{"compound": "Sc2Ir2Ga", "space_group": "Immm", "method": "r2SCAN", "main component Vzz of the EFG tensor at Ir [×10²¹ V/m²]": -40.2, "(Vxx − Vyy)/Vzz at the Ir site": 0.84}
{"compound": "TiO2(B)", "space_group": "C2/m", "system": "C on O's site, site 4i at 0.26 0 0.15, in the growth that favours it most", "method": "r²SCAN with HSE06 band edges", "remark": "further charges may be stable", "formation energy in the +4 charge state with the Fermi level at the valence band maximum [eV]": -8.11}
{"compound": "SrIrZn3", "space_group": "C2/m", "method": "r2SCAN", "magnitude of e²qQ/h at the Ir site [MHz]": 124, "highest Ir NQR frequency [MHz]": 64.9}
{"compound": "Ti4SnTe8", "space_group": "R-3m", "method": "r2SCAN", "magnetic Curie temperature [K]": 169}